the junction between PbZrxSn1−xO3 (x = 0.25) and KxAg1−xTaO3 (x = 0.5) on CaZr0.5Sn0.5O3(001) was studied in a dielectric-dependent hybrid with spin–orbit coupling, where its valence band step from K0.5Ag0.5TaO3 to PbZr0.25Sn0.75O3 equals 0.388 eV, its calculated band gap Eg of PbZr0.25Sn0.75O3 equals 3.306 eV and its calculated band gap Eg of K0.5Ag0.5TaO3 equals 3.577 eV.
Al0.9375Ga0.0625As/Si0.0625Ge0.9375 on Si0.0625Ge0.9375(110) was studied in HSE06 with spin–orbit coupling, where its valence band step from Si0.0625Ge0.9375 to Al0.9375Ga0.0625As equals -1.142 eV, its calculated band gap Eg of Al0.9375Ga0.0625As equals 1.937 eV and its calculated band gap Eg of Si0.0625Ge0.9375 equals 0.782 eV.